V4Fe4Ir5 (space group I4/m) by DFT-r2SCAN -> EFG tensor eigenvalue V_zz for V -1.74 ×10²¹ V/m², η_Q(V) 0.55, modulus of the vanadium nuclear quadrupole coupling e²Qq/h 2.18 MHz, highest V NQR frequency 0.453 MHz, EFG tensor eigenvalue V_zz for Fe 3.19 ×10²¹ V/m², η_Q(Fe) 0.36
TcAl₆ (space group Cmcm, no. 63) by DFT-r2SCAN -> mean ε2 over 800–2500 nm (interband only, no Drude term) 25
D03 YMg₃ by DFT-r2SCAN -> theoretical band gap E_g 0.00 eV
arupite (Ni₃(PO₄)₂·8H₂O) by DFT-HSE06 -> theoretical band gap E_g 5.64 eV
Hf₃Ti₂As₃ (space group P6₃/mcm, no. 193) by DFT-r2SCAN -> V/N 17.3 Å³ per atom
Sc3ZnN (space group R-3c) by DFT-r2SCAN -> volume-normalized absorption cross section of a small nanosphere in water (400–700 nm) 15 μm²/μm³, volume-normalized absorption cross section of a small nanosphere in water (700–1350 nm) 4.9 μm²/μm³
RhPt₃Sb₈ (space group R3̄, no. 148) by DFT-r2SCAN -> CIE 1976 lightness 80, color coordinate a* -1, b* -1, C* (CIELAB color) 2
Y3CuAl2 (space group P4/mmm) by DFT-r2SCAN -> optical dielectric constant (real part, 633 nm) 5.0, imaginary part of the dielectric function at 633 nm 23
Ba4AsS2Br (space group P2/m) by r²SCAN+rVV10 -> avg. Bader charge (Ba) 1.41 e, avg. Bader charge (As) -1.86 e, avg. Bader charge (S) -1.48 e, avg. Bader charge (Br) -0.83 e
Ra2UPuO6 (space group Fm-3m) by r²SCAN+U -> enthalpy of formation -3.40 eV atom⁻¹
Bi3CmO6 (space group R3) by r²SCAN shifted to the HSE06 gap -> n_∞ 2.38, high-frequency dielectric constant 5.66, refractive index n (λ = 589 nm) 2.49, optical birefringence (λ → ∞) 0.028, birefringence (λ = 589 nm) 0.042, Abbe number V_d 16
Sc₃RuIr₂ (space group P3̄m1, no. 164) by DFT-r2SCAN -> reflectance trough wavelength 420 nm, reflectance at the local minimum of the reflection spectrum 35 %
Na₆H₅F (space group C2/m, no. 12) by DFT-r2SCAN -> elastic constant C44 22.4 GPa, elastic constant C55 22.5 GPa, elastic constant C66 23.7 GPa, elastic constant C15 1.6 GPa, elastic constant C25 -1.5 GPa, elastic constant C35 0.0 GPa
SrMg₂(AsO₄)₂ (space group P1̄, no. 2) by DFT-r2SCAN -> B/G 1.69, speed of longitudinal sound waves 5.38 km s⁻¹, transverse acoustic velocity 3.09 km s⁻¹, average sound velocity 3.43 km s⁻¹, Debye temperature θ_D 437 K, lower limit of lattice thermal conductivity 1.2 W/(m K)
Ti₆MoIr₅ (space group Cmmm, no. 65) by DFT-r2SCAN -> theoretical band gap E_g 0.00 eV
KPbVBr6 (space group P-31c) by r²SCAN+U+rVV10 -> effective mass of electrons in the (001) plane 12 m_e, electron effective mass along c 48 m_e
Na3Sr2TcO6 (space group C2/m) by DFT-r2SCAN -> magnetic moment per atom 0.00 μ_B/atom
CuTi2(PO4)3 (space group R-3c) by DFT-r2SCAN -> basal-plane hole effective mass 38 m_e, m*_h,∥c 13 m_e
LaGeS₃ (space group P2₁/c, no. 14) by DFT-r2SCAN -> number of electrons in occupied 5d states per La atom 1.6, number of electrons in occupied 4f states per La atom 0.2, lanthanum 4f band centre (filled states only, valence band top at zero) -1.67 eV, number of electrons in occupied 4s states per Ge atom 1.2, germanium 4s band centre (filled states only, valence band top at zero) -9.69 eV, number of electrons in occupied 4p states per Ge atom 2.3
Ca5Al2Si3O14 (space group C2/c) by DFT-r2SCAN -> elastic constant C11 320 GPa, elastic constant C12 120 GPa, elastic constant C13 72.7 GPa, elastic constant C22 322 GPa, elastic constant C23 68.8 GPa, elastic constant C33 386 GPa
BaSr₂Zn₆ (space group P6/mmm, no. 191) by DFT-r2SCAN -> optical dielectric constant (real part, 633 nm) -12, imaginary part of the dielectric function at 633 nm 8.0
CuScSnS₃ (space group Pnma, no. 62) by DFT-r2SCAN -> E above hull 14 meV per atom, cohesive energy E_c 4.48 eV atom⁻¹, theoretical density 4.28 g/cc, formation energy E_f calculated with spin–orbit coupling (SOC) -1.140 eV atom⁻¹
LaNb₆Sn₆ (space group Immm, no. 71) by DFT-r2SCAN -> reflectivity at 450 nm 45 %, reflectivity at 550 nm 47 %, reflectivity at 633 nm 51 %, reflectivity at 650 nm 52 %
Hf₂RuIr (space group P4/mmm, no. 123) by DFT-r2SCAN -> partial DOS of Hf 5d states at E_F per eV and Hf atom 0.40, partial DOS of Ru 4d states at E_F per eV and Ru atom 0.60, partial DOS of Ir 5d states at E_F per eV and Ir atom 0.47
NiIr5S8 (space group F-43m) by DFT-r2SCAN -> DOS at E_F 0.55 per eV per atom
KCuAu₂S₂ (space group C2/m, no. 12) by r²SCAN+rVV10 shifted to the HSE06 gap -> RI at 589 nm (11° from the c axis) 2.44, refractive index for 589 nm light polarised at an angle of 10° to the a-axis 2.90, index of refraction for b-polarized light (589 nm) 2.99
TiPdPt₂ (space group P4/mmm, no. 123) by DFT-r2SCAN -> free-carrier plasma frequency 2.64 eV, rms Fermi velocity ⟨v_F²⟩^(1/2) 4.32 ×10⁵ m/s, electrical resistivity times electron MFP 37.8 ×10⁻¹⁶ Ω m², minimum plasma frequency 2.52 eV, largest principal plasma frequency 2.70 eV, resistivity scaling figure of merit ρλ for the best axis 37.2 ×10⁻¹⁶ Ω m²
Hf4GaC2P (space group P-6m2) by DFT-r2SCAN -> enthalpy of formation -1.03 eV atom⁻¹
HfTi₃Fe₂ (space group P4/mmm, no. 123) by DFT-r2SCAN -> incompressibility 108 GPa
Pu₂BrCl₅ (space group Pm, no. 6) by DFT-HSE06 -> theoretical smallest direct band-gap energy E_g,dir 3.32 eV
CuAsTe₃ (space group Cmc2₁, no. 36) by DFT-r2SCAN -> r2SCAN band gap before spin-orbit correction 0.10 eV
Rb4BiPu3O12 (space group I4/mmm) by DFT-r2SCAN -> theoretical band gap E_g 0.47 eV